transition-state theory on ωB97M-V//r²SCAN+rVV10 run on methylated amorphous SiO₂ with 2.8 Si-CH₃/nm² and 1.4 OH/nm² (model of SiOCH), reaction O-H* + HfCl4 → O-HfCl3* + HCl, 1.45 nm² periodic slab, gas held at 10 Pa (remark: r2SCAN+rVV10 missed its lab check on sticking probabilities; one patch of a glass that a learned potential made; the slab may have a lower form) finished: Arrhenius activation energy of the reaction from the adsorbed state (250 °C) = 0.75 eV, log10 of the rate constant of the reaction from the adsorbed state in s⁻¹ (250 °C) = 5.2, log10 of the reverse rate constant in s⁻¹ (250 °C) = 7.9, log10 of the reaction probability per collision (250 °C) = -2.0